First-principles data

## amorphous Ga-Zn oxide (Ga:Zn = 2:1), Ga atom (bonded to 4 O at 1.83 to 1.93 Å), defect-free, quenched sample 6
LAK on r²SCAN geometries results
remark: such values missed their lab check; a learned potential made the glass
⁷¹Ga QCC (C_Q): 19.5 MHz

## the aqueous cleavage of the Si-Ge bond of SiH2(GeH3)-GeH3 (a cluster model of SiGe) by F⁻, 2 further explicit waters, etchant at 1 mol/L, associative path
r²SCAN-D4/SMD//B3LYP-D4 results
remark: this method missed its lab check; no saddle was found, so a constrained structure stands in for it; a structure keeps a stray imaginary mode
G_rel of the 3rd TS (Si-O bond-forming step, T = 25 °C, zero at separated reactants): 60.3 kJ mol⁻¹

## H-covered Si(111) with one adatom bound to each topmost Si, etch step (*Si)GeF3 → *SiF + GeF2(g) (GeF2 leaving), 1.15 nm² surface cell
HSE06-D3(BJ)//r²SCAN+rVV10 results
remark: its k-points omit Γ, so the gap may be too wide
slab LUMO energy vs. vacuum after reaction, with any gas-phase product removed: -3.66 eV

## alpha-quartz silicon dioxide, complex formed by a lithium interstitial and a nitrogen-for-oxygen substitution, charge -1, spin 1/2, about C1 symmetry, nucleus: Si with 4 O at 1.66 to 1.74 Å, with the most spin
DD-PBE0 on HSE06 geometries results
remark: this charge is never the stable one
integrated spin magnetization in the atom's Voronoi volume: 0.518 electrons

## the reaction RuCl4* → RuCl3* + Cl* on Al-terminated RuAl(100) precovered with 14.9 Al per nm², 1.07 nm² cell
rev-vdW-DF2 results
remark: this method missed its lab check on clean surfaces' barriers; the saddle has no imaginary mode on a rigid slab; the layer is metastable; the saddle is mainly another motion than the bond's breaking
TS energy vs. gas-phase reactant: -5.70 eV
E_TS(covered) − E_TS(clean), both relative to the gas phase: 0.60 eV

## the reaction CH3* → CH2* + H* on Si-terminated NiSi2(111) precovered with 15.6 Si per nm², 1.15 nm² cell
rev-vdW-DF2 results
remark: this method missed its lab check on clean surfaces' barriers; the barrier may be too high, as the path starts above the reactants' lowest state; the surface itself rearranges
E_TS(covered) − E_TS(clean), both relative to the gas phase: 0.28 eV

## β-gallia, complex formed by a zirconium-for-gallium substitution and an iron-for-gallium substitution, charge +1, spin 5/2, on the Ga site with 6 O at a mean 2.00 Å and the Ga site with 6 O at a mean 2.00 Å, about C1 symmetry, nucleus: O with 3 Ga at 1.87 to 2.10 Å and 1 Fe at 2.05 Å, 2.05 Å from the atom with the most spin
DD-PBE0 on HSE06 geometries results
¹⁷O A_iso: -9.97 MHz
electron–nuclear dipolar coupling constant T for ¹⁷O (A∥ = A_iso + 2T): -2.93 MHz
quadrupolar coupling constant χ of oxygen-17: -2.57 MHz
integrated spin magnetization in the atom's Voronoi volume: 0.087 electrons

## cyclo[CH₂CH₂CH₂CH₂CH₂CH₂]* → cyclo[CH₂CH₂CH₂CH₂CH₂CH]* + H* step on C54-TiSi₂(131) (Si/Ti termination, axes a < b < c)
rev-vdW-DF2 results
remark: not checked against measurements
reaction energy with each species adsorbed separately: 0.24 eV